{"formula": "Fe_2/RuAl(110) (clean surface)", "case": "lowest form found, unreacted with the surface", "xc": "RPBE", "remark": "the same calculation in r2SCAN+rVV10 missed its lab check; its magnetic state differs between methods", "binding energy per atom relative to isolated adatoms (positive = bound) [eV]": 0.05, "single-atom removal energy, referenced to an isolated adatom on the surface [eV]": 0.10, "E_form per atom (vs. bulk metal) [eV]": 0.65, "energy released per atom on forming the adsorbed cluster from free gas-phase atoms (positive if exothermic) [eV]": 3.62}
{"formula": "bixbyite In2O3", "sg": "Ia-3", "case": "Hf on In's site next to a vacancy of O, on the In site with 6 O neighbours at a mean 2.19 Å, net spin 0 μB at charge +3 and 1 μB at charge +2", "xc": "HISS", "remark": "the pair isn't bound at some charges; the host also self-traps holes; such values missed their lab check", "vertical transition energy for radiative hole capture, initial charge state +2 [eV]": 2.02}
{"formula": "amorphous In-Ga oxide (In:Ga = 1:5)", "case": "O atom (bonded to 3 Ga; 2.73 Å from the defect) at an O vacancy (charge +2; the missing O was bonded to 3 Ga; nearest metals Ga at 2.2 Å, Ga at 2.3 Å, Ga at 2.3 Å, Ga at 3.4 Å and In at 3.4 Å)", "xc": "LAK on r2SCAN geometries", "remark": "such values missed their lab check; a learned potential made the glass", "¹⁷O quadrupole coupling constant (C_Q) [MHz]": 5.23}
{"formula": "reaction Pt(CH3)3Cp(g) + 5 chd(g) → Pt(s) + 5 C6H6(g) + CpH(g) + 3 H2(g) + 3 CH4(g)", "case": "chd: 1,3-cyclohexadiene", "xc": "r2SCAN+rVV10//rev-vdW-DF2", "remark": "this method missed its lab check, putting depositions too far uphill", "E_elec(products) − E_elec(reactants) [eV]": -4.15, "Gibbs free energy of reaction at 200 °C and 1 bar partial pressure of each gas [eV]": -8.21, "Gibbs free energy of reaction at 300 °C and 1 bar partial pressure of each gas [eV]": -8.89, "Gibbs free energy of reaction at 400 °C and 1 bar partial pressure of each gas [eV]": -9.58}
{"formula": "surface reaction CH3CH2I_ads → CH3CHI_ads + H_ads on Mo(110) with 10.7 × 10¹⁴ cm⁻² of preadsorbed F", "case": "1.12 nm² cell", "xc": "r2SCAN+rVV10//rev-vdW-DF2", "remark": "not checked against measurements; the layer rearranges into a higher form than its reference, and a lower one may exist; an adsorbed state may be short-lived; the layer has a lower arrangement that the search missed", "reaction energy with each species adsorbed separately [eV]": 0.02}
{"formula": "transition state for conversion of SiCl2(OH)2 and H2O into SiCl(OH)3 and HCl by homogeneous vapor-phase protonolysis", "case": "singlet path", "xc": "ωB97X-D3(BJ)", "H-Cl distance (forming bond) [angstrom]": 2.01, "Mayer bond order of the developing hydrogen–chlorine bond": 0.18}
{"formula": "surface reaction CH3OH_ads → CH3O_ads + H_ads on Ir(111) with 7.8 × 10¹⁴ cm⁻² of preadsorbed Cl", "case": "1.03 nm² cell", "xc": "RPBE//rev-vdW-DF2", "remark": "not checked against measurements; the layer rearranges into a higher form than its reference, and a lower one may exist; the search may have missed a lower arrangement of the layer", "reaction energy with each species adsorbed separately [eV]": 1.09}
{"formula": "parallel CdI2-type ZnBr2-on-ZrSe2 bilayer, AbC AbC stacked", "case": "sites lettered from the bottom, anions in capitals, strained to a common lattice", "xc": "HSE06 on r2SCAN+rVV10 geometries", "remark": "not checked against measurements", "calculated band gap E_g [eV]": 1.09}
{"formula": "rutile tin dioxide", "sg": "P4_2/mnm", "case": "Zn_Sn-H_i pair, charge 0, spin 1/2, about C1 symmetry, nucleus: Sn with 6 O at 2.01 to 2.07 Å, 4.72 Å from the atom with the most spin", "xc": "PBEsol on HSE06 geometries", "Voronoi atomic spin population ρ [electrons]": -0.001}
{"formula": "clean amorphous HfO2 after replacing O with 2 Cl at 2.5 nm⁻²", "case": "recoil ejection of HfCl from the surface, kick along the outward normal to the group HfCl as a whole with ligands that it shared with its neighbours, which has 3 Hf-O, 3 Hf-Cl and 1 Cl-Hf bonds to the surface and whose Hf lies 3.63 Å below the highest atom, 1.19 nm² cell at 0 K, one trajectory after a recoil of 19.79 eV, the departing fragment being the kicked atoms with any ligands that hung on them, less any that have broken away", "xc": "r2SCAN molecular dynamics", "remark": "may be off, as the trajectory didn't conserve energy well; a learned potential made the glass", "m_sph of the departing fragment at t = 13.94 fs [μ_B]": 0.00, "m_sph of the departing fragment at t = 25.82 fs [μ_B]": 0.00, "m_sph of the departing fragment at t = 40.99 fs [μ_B]": 0.00, "m_sph of the departing fragment at t = 58.67 fs [μ_B]": 0.00, "m_sph of the departing fragment at t = 79.24 fs [μ_B]": 0.00, "m_sph of the departing fragment at t = 103.26 fs [μ_B]": 0.00}
{"formula": "amorphous ternary oxide containing indium and zinc in a mole ratio of 2 to 1", "case": "In atom (bonded to 5 O at 2.05 to 2.27 Å), defect-free, quenched sample 8", "xc": "r²SCAN", "remark": "such values missed their lab check, which had only other elements; a learned potential made the glass", "¹¹⁵In nuclear quadrupole coupling constant (C_Q) [MHz]": 182, "EFG asymmetry parameter η": 0.83}
{"formula": "O split-off from surface-bound RhO(chd) on Rh(100), leaving Rh(chd)* and O*", "case": "chd: 1,3-cyclohexadiene", "xc": "harmonic transition-state theory on r2SCAN+rVV10//rev-vdW-DF2", "remark": "the same calculation in rev-vdW-DF2 missed its lab check on barriers", "log₁₀ of the forward rate constant k_f (s⁻¹) at 200 °C": 10.8, "log₁₀ of the forward rate constant k_f (s⁻¹) at 300 °C": 11.2, "log₁₀ of the forward rate constant k_f (s⁻¹) at 400 °C": 11.5, "common logarithm of the rate constant of the back reaction in s⁻¹ per site, at 300 °C and unit coverages": 9.9}
{"formula": "C", "sg": "Fd-3m", "case": "Sn on C's site next to interstitial C, charge -1, Cs symmetry, local vibrational mode: the 5th highest of 5 found about its light atoms, mostly of atoms other than the defect's C", "xc": "r²SCAN", "remark": "the defect has a further local mode, which wasn't calculated", "fraction of the mode's kinetic energy on one C atom 1.39 Å from the defect C atom": 0.26, "fraction of the mode's kinetic energy on one C atom 1.37 Å from the defect C atom": 0.14, "fraction of the mode's kinetic energy on one C atom 1.32 Å from the defect C atom": 0.11, "normalized kinetic energy distribution (KED) weight of the C atom contributing most to the mode out of 3 nearby": 0.11, "mode kinetic energy fraction on the 2nd-largest contributor of 3 nearby C atoms": 0.07, "kinetic energy distribution (KED) fraction for the C atom in the defect": 0.04}
{"formula": "amorphous In-Ga-Zn oxide (In:Ga:Zn = 2:3:1)", "case": "O atom (neighbours Zn at 1.97 Å (which has 4 O), Zn at 2.05 Å (6 O), In at 2.08 Å (6 O), In at 2.09 Å (5 O)), defect-free, quenched sample 1, 1 eV broadening, energy scale calibrated to ZnO's measured peak", "xc": "r2SCAN with a full core hole", "remark": "not checked against measurements; a learned potential made the glass", "O K-edge absorption cross section at the 1st of 3 peaks [Mb]": 1.08, "cross section at the 2nd of 3 maxima in the O K-edge NEXAFS [Mb]": 0.92, "maximum cross-section of the 3rd of 3 peaks in the O K-edge absorption spectrum [Mb]": 0.34}
{"formula": "α-cristobalite SiO2(101) with 4.9 Si–H per nm²", "case": "recoil ejection of Si from the surface, kick along the outward normal to the Si atom, which has 4 Si-O bonds to the surface and lies 2.36 Å below the highest atom, 1.63 nm² cell at 0 K", "xc": "r²SCAN", "mean Si–O anchoring bond length, pre-kick [angstrom]": 1.62, "Bader partial charge on the recoil silicon atom before it is kicked [e]": 3.23, "mean partial charge from Bader analysis on the oxygen attached to it before momentum transfer [e]": -1.62}
{"formula": "wurtzite GaN", "sg": "P63mc", "case": "B on Ga's site next to a vacancy of N, net spin 0 μB at charge +3 and 1 μB at charge +2", "xc": "r2SCAN + one-dimensional multiphonon theory with HSE06 coupling", "remark": "one charge is never the lowest (negative U); from an extrapolated curve; other routes probably dominate; such values missed their lab check badly, and real capture can be far faster", "direct non-radiative multiphonon capture cross-section for electrons at 300 K, defect initially in charge state +3 [cm²]": 2.6e-16}
{"formula": "RuTi", "sg": "Pm-3m", "case": "vacancy-mediated beryllium diffusion, on Ti's site, paired with a vacancy of Ti", "xc": "optB86b-vdW on r2SCAN geometries", "remark": "not checked against measurements; may not be converged with the cell's size", "solute–vacancy binding energy (positive = attractive) [eV]": -0.37}
{"formula": "amorphous oxide with a metal composition of In:Ga:Zn = 4:1:1", "case": "In atom (bonded to 5 O; 3.45 Å from the defect) at interstitial H (charge -1; as H on metal; nearest metals Ga at 1.6 Å, Zn at 1.8 Å, In at 2.5 Å, Zn at 2.7 Å and Ga at 3.1 Å)", "xc": "HSE06 on r2SCAN geometries", "remark": "such values missed their lab check, which had only other elements; a learned potential made the glass; usually not the lowest form at this charge; includes a lasting rearrangement of the glass; the sign means little, as η is near 1", "¹¹⁵In nuclear quadrupole coupling constant (C_Q) [MHz]": 194}
{"formula": "BP (space group F-43m) doped with Be to 1.3×10²¹ cm⁻³ (3.12% substitution of B)", "case": "periodic array of neutral dopants, at the undoped r2SCAN lattice, no spin-orbit coupling", "xc": "LAK on r2SCAN geometries", "remark": "the same calculation in HSE06 missed its lab check", "optical m* for p-type carriers [m_0]": 0.429, "unscreened Drude plasma energy [eV]": 2.07}
{"formula": "amorphous Ga2O3", "case": "O atom (bonded to 3 Ga; 3.77 Å from the defect) at interstitial H (charge -1; as a hydroxyl; nearest metals Ga at 2.4 Å, Ga at 2.4 Å, Ga at 2.5 Å, Ga at 3.0 Å and Ga at 3.2 Å)", "xc": "HSE06 on r2SCAN geometries", "remark": "such values missed their lab check; a learned potential made the glass; metals trap two of the electrons", "¹⁷O quadrupole coupling constant (C_Q) [MHz]": 4.53}
{"formula": "borosilicate glass with an atomic ratio B:Si = 4:15 (modeled as Si30B8O72)", "case": "reaction Si-O + HCl → Si-Cl + H-O of one molecule with one Si-O bond, at one 1.63 Å bond picked for a low product, with the attacked Si bonded to 4 O, and the leaving O to 1 B and 1 Si at an angle of 137° to the bond", "xc": "transition-state theory on r2SCAN+rVV10", "remark": "not checked against measurements; the glass is a bond-switching model; rough, as the saddle's unstable mode wasn't resolved; no tunnelling or back reaction", "log₁₀(k_0/s⁻¹) at 25 °C, with the zero-point term absorbed into the prefactor k_0": 12.9, "log10 of the rate constant in s⁻¹ from the pre-reaction complex at 400 °C": 8.8, "decadic logarithm of the rate in s⁻¹, normalised per bond, with the dissolved molecules in equilibrium with 1 bar of gas at 400 °C": -3.4, "log₁₀(k_0/s⁻¹) at 400 °C, with the zero-point term absorbed into the prefactor k_0": 12.5, "log10 of the rate constant in s⁻¹ from the pre-reaction complex at 900 °C": 10.2, "decadic logarithm of the rate in s⁻¹, normalised per bond, with the dissolved molecules in equilibrium with 1 bar of gas at 900 °C": 0.3}
{"formula": "Ho-doped polar orthorhombic HfO2 (Pca2₁) with Ho on 6.25% of cation sites and charge-compensating vacancies on 1.56% of O sites", "case": "stress-free, one quasi-random Hf30Ho2O63 cell, uniform polarization reversal through the tetragonal structure", "xc": "r2SCAN+rVV10", "remark": "this method missed its lab check; the tetragonal structure is distorted; real films switch at far lower fields", "intrinsic E_c from the steepest slope of the path (forward) [MV/cm]": 16.6, "theoretical intrinsic coercivity from the steepest slope of the polarization-reversal path, backward [MV/cm]": 12.9}
{"formula": "HfSiO4", "sg": "I41/amd", "case": "La on Hf's site, net spin 1 μB at charge 0 and 0 μB at charge -1", "xc": "r²SCAN", "remark": "less sure for a partly filled level; this method missed its lab check", "charge-state transition level (0/−1) referenced to the VBM [eV]": 0.12, "charge-state transition level (0/−1) under the CBM [eV]": 5.87}
{"formula": "alpha-germanium selenide", "case": "point defect Ta_Ge", "xc": "HSE06", "remark": "a further charge may be stable", "lowest stable defect charge state [e]": -1}
{"formula": "MgZn7Se8", "sg": "F-43m", "case": "point defect Sn_Mg, an ordered alloy, with the pure elements as reservoirs", "xc": "r2SCAN with HSE06 band edges", "remark": "not checked against measurements", "defect formation energy at mid-gap [eV]": 3.12, "lowest-formation-energy charge state at midgap [e]": 2}
{"formula": "zinc-blende InP", "sg": "F-43m", "case": "C on P's site next to a vacancy of P, in its lowest form at each charge", "xc": "HSE06", "CTL (+2/0) referenced to the valence band edge, cell volume changed hydrostatically by -1.5% [eV]": 0.362, "CTL (+2/0) referenced to the valence band edge, cell volume changed hydrostatically by +1.5% [eV]": 0.577, "ε(+2/0) − E_VBM at -2% (001) biaxial strain, lowest-energy orientation [eV]": 0.230, "ε(+2/0) − E_VBM at +2% (001) biaxial strain, lowest-energy orientation [eV]": 0.461, "(+2/0) charge transition level above the VBM at -1% strain under uniaxial stress along [110], most favorable defect orientation [eV]": 0.359, "(+2/0) charge transition level above the VBM at +1% strain under uniaxial stress along [110], most favorable defect orientation [eV]": 0.468}
{"formula": "BiSbTe3", "sg": "P2/m", "case": "point defect Ru_Bi, an ordered alloy, in the growth that favours it most, with chemical potentials relative to the elements of -0.92 eV for Ru and -0.44 eV for Bi", "xc": "r2SCAN+rVV10 with HSE06 band edges + a hydrogenic model with r2SCAN's band mass", "remark": "an unsure finite-size correction; not checked against measurements", "E_form at the VBM (q = 0) [eV]": 1.77}
{"formula": "amorphous ternary oxide containing indium and gallium in a mole ratio of 2 to 1", "case": "H atom (of a hydroxyl; nearest O at 0.981 and 1.77 Å; its O has Ga at 1.90 Å (which has 5 O), In at 2.19 Å (5 O)) at interstitial H (charge -1; as a hydroxyl; nearest metals Ga at 2.3 Å, Ga at 2.4 Å, In at 2.6 Å, In at 2.8 Å and Ga at 3.0 Å)", "xc": "HSE06 on r2SCAN geometries", "remark": "such values missed their lab check, which had only other elements; a learned potential made the glass; it may ionize in a larger cell; metals trap two of the electrons, and in HSE06 such forms are almost never as stable as charge +1; includes a lasting rearrangement of the glass", "²H quadrupolar coupling constant (C_Q) [MHz]": 0.241, "EFG asymmetry parameter η": 0.08}
{"formula": "zinc-blende gallium antimonide", "sg": "F-43m", "case": "point defect S_Sb, charge +1, no free-carrier scattering, 1e20 defects/cm³", "xc": "r2SCAN + T-matrix and Boltzmann transport", "remark": "this method missed its lab check on dopants that give free carriers; the defect's scattering is probably a little low", "κ_lat(200 K) [W m⁻¹ K⁻¹]": 36.8, "κ_lat(400 K) [W m⁻¹ K⁻¹]": 19.7, "κ_lat(600 K) [W m⁻¹ K⁻¹]": 13.0}
{"formula": "reaction CoCp2(g) + 20 H2O(g) → Co(s) + 10 CO2(g) + 25 H2(g)", "xc": "RPBE//rev-vdW-DF2", "remark": "this method missed its lab check, putting depositions too far uphill", "E_elec(products) − E_elec(reactants) [eV]": 6.63, "Gibbs free energy of reaction at 200 °C and 1 bar partial pressure of each gas [eV]": -4.52, "Gibbs free energy of reaction at 300 °C and 1 bar partial pressure of each gas [eV]": -5.95, "Gibbs free energy of reaction at 400 °C and 1 bar partial pressure of each gas [eV]": -7.45}
{"formula": "hydroxylated (-111) face of monoclinic-phase ZrO2 bearing 4.5 bridging OH groups per square nanometer", "case": "C atom (bonded to 3 H and In, and to Zr of the surface) of intact adsorbed InMe3, coverage 0.75 per nm²", "xc": "HSE06 ΔSCF on r2SCAN+rVV10 geometries", "remark": "its lab check passed, but had no case like this; a bond of the surface opens", "C 1s core-level binding energy (CLBE, from the surface's pre-adsorption vacuum level, aligned to one measured peak) [eV]": 288.15}
{"formula": "H/Si(100)-(2×1) (1 ML, one H per dimer atom)", "case": "C atom (in C5H7CuO2; bonded to O and 2 C; one of 2 alike) of the adsorbed product of the step Si-H* + Cu(acac)2 → Si-Cu(acac)* + Hacac, coverage 0.85 per nm²", "xc": "r2SCAN ΔSCF on r2SCAN+rVV10 geometries", "remark": "not checked against measurements; the product may have lower forms; less sure, as electrons probably drifted into a level that the hole pulls down", "C 1s binding energy shift relative to C bonded to 4 H in gas-phase CH4 [eV]": 0.30, "final-state effect on the C 1s core-electron binding energy shift from C bonded to 4 H in gaseous CH4 [eV]": -2.88}